Simulation summary

Formula	Symmetry	Theory	C44 [GPa]	C55 [GPa]	C66 [GPa]
TaFeGe	Pnma, orthorhombic	r2SCAN meta-GGA	99.4	76.5	157